Computed values

We ran r²SCAN + SOC on Na₂O (Fm3̄m) and found that its valence spin splitting is 0.00 meV, its valence spin splitting coefficient α is 0.00 eV Å, its conduction spin splitting is 0.00 meV and its conduction spin splitting coefficient α is 0.00 eV Å. We ran r²SCAN + SOC on K₂MgHF₃ (Immm) and found that its valence spin splitting is 0.00 meV, its valence spin splitting coefficient α is 0.00 eV Å, its conduction spin splitting is 0.00 meV and its conduction spin splitting coefficient α is 0.00 eV Å. We ran r²SCAN + SOC on vacancy-ordered double perovskite Rb₂PtBr₆ and found that its valence spin splitting is 0.00 meV, its valence spin splitting coefficient α is 0.00 eV Å, its conduction spin splitting is 0.00 meV and its conduction spin splitting coefficient α is 0.00 eV Å. When GeH₃Cl (Cmc2₁) is calculated with r²SCAN + SOC, the valence spin splitting is 0.00 meV and the conduction spin splitting is 5 meV. When Ra₂Ca₂Bi₂S (I4/mmm) is calculated with r²SCAN + SOC, the valence spin splitting is 0.00 meV, the valence spin splitting coefficient α is 0.00 eV Å, the conduction spin splitting is 0.00 meV and the conduction spin splitting coefficient α is 0.00 eV Å. When Cs₂CdFe(CN)₆ (Fm3̄m) is calculated with r²SCAN + SOC, the valence spin splitting is 0.00 meV, the valence spin splitting coefficient α is 0.00 eV Å, the conduction spin splitting is 0.00 meV and the conduction spin splitting coefficient α is 0.00 eV Å. We ran r²SCAN + SOC on Sr₂GeBr₆ (P2₁/c) and found that its valence spin splitting is 0.00 meV, its valence spin splitting coefficient α is 0.00 eV Å, its conduction spin splitting is 0.00 meV and its conduction spin splitting coefficient α is 0.00 eV Å. When Cs₃BiPa₂O₉ (P3̄m1) is calculated with r²SCAN + SOC, the valence spin splitting is 0.00 meV, the valence spin splitting coefficient α is 0.00 eV Å, the conduction spin splitting is 0.00 meV and the conduction spin splitting coefficient α is 0.00 eV Å. We ran r²SCAN + SOC on Rb₂PbSn₂S₄ (C2/m) and found that its valence spin splitting is 0.00 meV, its valence spin splitting coefficient α is 0.00 eV Å, its conduction spin splitting is 0.00 meV and its conduction spin splitting coefficient α is 0.00 eV Å. We ran r²SCAN + SOC on Na2Ti3O7-type Li₂Ti₃O₇ and found that its valence spin splitting is 0.00 meV, its valence spin splitting coefficient α is 0.00 eV Å, its conduction spin splitting is 0.00 meV and its conduction spin splitting coefficient α is 0.00 eV Å. When SrC₂ (Immm) is calculated with r²SCAN + SOC, the valence spin splitting is 0.00 meV, the valence spin splitting coefficient α is 0.00 eV Å, the conduction spin splitting is 0.00 meV and the conduction spin splitting coefficient α is 0.00 eV Å. We ran r²SCAN + SOC on CsY₂InS₄ (P6̄m2) and found that its valence spin splitting is 0.00 meV and its conduction spin splitting is 1 meV. We ran r²SCAN + SOC on In2W3O12 (Pbcn) and found that its valence spin splitting is 0.00 meV, its valence spin splitting coefficient α is 0.00 eV Å, its conduction spin splitting is 0.00 meV and its conduction spin splitting coefficient α is 0.00 eV Å. When GeO₂ (Fddd) is calculated with r²SCAN + SOC, the valence spin splitting is 0.00 meV, the valence spin splitting coefficient α is 0.00 eV Å, the conduction spin splitting is 0.00 meV and the conduction spin splitting coefficient α is 0.00 eV Å. We ran r²SCAN + SOC on BaYAlS4 (P21/m) and found that its valence spin splitting is 0.00 meV, its valence spin splitting coefficient α is 0.00 eV Å, its conduction spin splitting is 0.00 meV and its conduction spin splitting coefficient α is 0.00 eV Å. When TlPaOBr4 (C2/m) is calculated with r²SCAN + SOC, the valence spin splitting is 0.00 meV, the valence spin splitting coefficient α is 0.00 eV Å, the conduction spin splitting is 0.00 meV and the conduction spin splitting coefficient α is 0.00 eV Å. When orthorhombic Sb₂Se₃ (Pnma) is calculated with r²SCAN + SOC, the valence spin splitting is 0.00 meV, the valence spin splitting coefficient α is 0.00 eV Å, the conduction spin splitting is 0.00 meV and the conduction spin splitting coefficient α is 0.00 eV Å. When CsTlCl₂ (R3̄m) is calculated with r²SCAN + SOC, the valence spin splitting is 0.00 meV, the valence spin splitting coefficient α is 0.00 eV Å, the conduction spin splitting is 0.00 meV and the conduction spin splitting coefficient α is 0.00 eV Å. We ran r²SCAN + SOC on Cs₂PaTeI₅ (I4mm) and found that its valence spin splitting is 0.00 meV, its valence spin splitting coefficient α is 0.08 eV Å and its conduction spin splitting is 8 meV. When K₂Tl₂OsO₆ (C2/m) is calculated with r²SCAN + SOC, the valence spin splitting is 0.00 meV, the valence spin splitting coefficient α is 0.00 eV Å, the conduction spin splitting is 0.00 meV and the conduction spin splitting coefficient α is 0.00 eV Å. When C₈H₆O₄S₂W (P1̄) is calculated with r²SCAN + SOC, the valence spin splitting is 0.00 meV, the valence spin splitting coefficient α is 0.00 eV Å, the conduction spin splitting is 0.00 meV and the conduction spin splitting coefficient α is 0.00 eV Å. We ran r²SCAN + SOC on Li₂MgSnCl₆ (R3) and found that its valence spin splitting is 3 meV, its conduction spin splitting is 5 meV and its conduction spin splitting coefficient α is 0.17 eV Å. We ran r²SCAN + SOC on LiBaAlP₂ (C2/m) and found that its valence spin splitting is 0.00 meV, its valence spin splitting coefficient α is 0.00 eV Å, its conduction spin splitting is 0.00 meV and its conduction spin splitting coefficient α is 0.00 eV Å. When Li₄GeO₄ (Cmcm) is calculated with r²SCAN + SOC, the valence spin splitting is 0.00 meV, the valence spin splitting coefficient α is 0.00 eV Å, the conduction spin splitting is 0.00 meV and the conduction spin splitting coefficient α is 0.00 eV Å.